Simulation summary

According to SCAN, Ga2AlAsNP (space group C2221) has an electron effective mass of 0.12 m_e. According to r2SCAN+rVV10, Br3 Cl3 Cs2 Ti1 (space group R3m, #160) has an electron effective mass of 2.47 m_e. According to r2SCAN+rVV10, Ge4SOSeTe (space group Pm) (remark: doubtful) has an electron effective mass of 0.76 m_e. At the r2SCAN+D3(BJ) level, a free-standing 2D crystal of Cd1 Cl2 (space group R-3m, #166) (3 layers) shows an electron effective mass of 0.40 m_e. According to GLLB-SC, a free-standing 2D crystal of Ga1 S1 Sb1 Se2 has an electron effective mass of 0.37 m_e. At the TASK level, Cd2Mg5Hg3S8TeSe (space group Pm) shows an electron effective mass of 0.28 m_e. According to TASK, Cd4 S3 Se2 Zn1 (space group Cm, #8) has an electron effective mass of 0.19 m_e. According to GGA-PBE, Ca1 Hf1 O6 Pb1 Ti1 (space group I-4, #82) (remark: doubtful) has an electron effective mass of 1.07 m_e. At the PBE+D3(BJ) level, a free-standing 2D crystal of Bi1 Sb1 Se1 Te2 (space group R3m, #160) (1 layer) shows an electron effective mass of 0.10 m_e. According to r2SCAN+rVV10, pyrochlore Lu2Zr2O7 has an electron effective mass of 0.59 m_e. At the DFT-LDA level, Cd1 Li2 O4 Si1 (space group C2221, #20) shows an electron effective mass of 0.48 m_e. According to GGA-PBEsol, Ag2 O8 Re1 Tc1 (space group I-4, #82) has an electron effective mass of 1.16 m_e. At the GGA-PBEsol level, Ge2SnSiO8 (space group P1) shows an electron effective mass of 0.61 m_e. According to vdW-DF2, a free-standing 2D crystal of β-GaS (2 layers) has an electron effective mass of 0.18 m_e. At the PBE+U level, Na3AgO2 (space group R-3c) shows an electron effective mass of 0.68 m_e. At the r2SCAN+rVV10 level, a sheet of 3R-MoSe2 (space group R3m) (2 layers) shows an electron effective mass of 0.52 m_e. According to RPBE, Ge8 S3 Se1 Sn4 Te8 (space group P3m1, #156) has an electron effective mass of 0.31 m_e. At the PBE+D3(BJ) level, Ge1 N8 Si3 Zn4 (space group P1, #1) shows an electron effective mass of 0.29 m_e. At the PBE+D3 level, Ag1 Cl6 K4 Na1 (space group Cmmm, #65) shows an electron effective mass of 0.51 m_e. At the GGA-PBEsol level, Hf1 O9 Pb3 Sn1 Zr1 (space group Cm, #8) (remark: doubtful) shows an electron effective mass of 0.36 m_e. According to PBE+D3(BJ), a free-standing 2D crystal of rhombohedral Bi2Se3 (space group R-3m, #166) (2 layers) has an electron effective mass of 0.10 m_e. At the rVV10 level, Bi1 Sb1 Sn1 Te4 (space group C2/m, #12) (remark: doubtful: the gap is so narrow that the bands may be inverted) shows an electron effective mass of 0.10 m_e. At the rVV10 level, Ti4PdPt3Sn2Si2 (space group Cmm2) shows an electron effective mass of 0.66 m_e. According to LAK, Se5 Te1 (space group C2, #5) has an electron effective mass of 0.23 m_e.